[PBE] orthorhombic Pb₂RbCsCl₃IBr₂ in Pmm2, #25 (remark: doubtful: it includes the strain energy of another functional's geometry): energy of mixing ΔE_mix (reference states: Cs₂Pb₂Cl₃IBr₂ and Rb₂Pb₂Cl₃IBr₂, both in space group Pmm2) = 0.963 meV atom⁻¹